formula  space group  case  functional  remark  result
clean (111) surface of aluminum  -  C atom (in C2H6Ga; bonded to 3 H and Ga; one of 2 alike) of the adsorbed product of the step GaMe3 → GaMe2* + Me*, surface coverage 0.91 nm⁻²  PBEsol ΔSCF on r2SCAN+rVV10 geometries  not checked against measurements; the product may have lower forms  chemical shift ΔEb of the C 1s core level, vacuum-referenced by adding the adsorbate-free surface's work function, relative to C bound to 3 H and Ga in an isolated Ga(CH3)3 molecule -2.02 eV
amorphous In-Ga-O with In:Ga = 2:1  -  In atom (with a share of the trapped electrons; neighbours O at 2.17, 2.17, 2.24, 2.27 and 2.33 Å; H at 2.38 Å; nearest metal In at 3.09 Å; 1.96 Å from the defect) at an O vacancy holding one H (charge -1; as H on metal; the missing O was bonded to 2 In and 2 Ga; nearest metals In at 1.6 Å, In at 2.0 Å, Ga at 2.2 Å, Ga at 3.0 Å and Ga at 3.3 Å)  HSE06 on r2SCAN geometries  such values missed their lab check, which had only other elements; a learned potential made the glass; it may ionize in a larger cell; metals trap two of the electrons, and in HSE06 such forms are almost never as stable as charge +1; includes a lasting rearrangement of the glass  ¹¹⁵In quadrupolar coupling constant C_Q 176 MHz; quadrupolar asymmetry parameter ηQ 0.70
zinc oxide  -  oxygen self-interstitial, total magnetic moment 1 μB for q = +1 and 0 μB for q = 0  HSE06 hybrid DFT  -  mass-weighted atomic displacement between the relaxed +1 and 0 charge states 2.92 amu^½ Å; maximum atomic displacement between charge states +1 and 0 0.21 Å
wurtzite AlN  P63mc  Hf on Al's site next to a vacancy of N, charge 0, spin 1, about Cs symmetry, nucleus: N with 4 Al at 1.87 to 1.92 Å, 3.63 Å from the atom with the most spin, mean of 2 alike  HSE06 hybrid DFT  -  local p-channel spin population (PAW-sphere projection) 0.030 electrons
(2×1) Si(100) with one hydrogen atom chemisorbed on each atom of the surface dimers  -  etch step (*Si)2(*SiH)SiF + HF(g) + H2O(g) → (*Si)(*SiH)SiF2 + *SiH + H2O(g) (HF breaking the Si-Si back bond, with H2O as the proton's relay; doped with P; P in place of a subsurface Si, two bonds from the site), periodic slab with a lateral area of 1.18 nm²  HSE06-D3(BJ)//r2SCAN+rVV10  r2SCAN+rVV10 missed its lab check on barriers; for very heavy doping, and the dopant's effect is uncertain by about 0.1 eV  ΔE‡_rev (adsorbed products → TS) 0.96 eV
the gas-phase dissociation TeH(NHtBu)⁻ (in loosely held pieces) → TeH + NHtBu⁻  -  -  ωB97M-V//ωB97X-D3(BJ)  not checked against measurements  D(0 K) 1.68 eV
interstitial H near the interface of HfO2 on Ge(001)  -  0.2 Å into the amorphous HfO2 from interface 1, the upper (001) face of Ge against HfO2, bonded to 1 O at charge +1, bonded to 1 O at charge -1  HSE06 hybrid DFT  one site in one model; includes a wider rearrangement of the stack; the H stays a proton, with its electrons on the stack's own atoms; not converged with the cell's size; this method missed its lab check  disproportionation energy U_eff for 2 D^q → D^(q+1) + D^(q−1), q = 0 -0.56 eV
glassy Si4O5N2  -  one Cl2 molecule, at one cell's bottleneck, in a ring of 7 Si, 3 N and 4 O atoms, centred 2.13 Å from the nearest atom of the undisturbed glass, closest contact Cl to O 2.57 Å, at the transition state  r2SCAN+rVV10  a learned potential made the glass; for the intact gas, which may also react with the glass  highest harmonic vibrational wavenumber of the guest in the rigid glass 550 cm-1; ω_harm of the guest (2nd highest mode, fixed host) 300 cm-1; guest harm. vib. freq. (3rd highest, glass fixed) 290 cm-1; 4th highest harmonic frequency from the guest-only partial Hessian 210 cm-1; 5th highest harmonic frequency from the guest-only partial Hessian 120 cm-1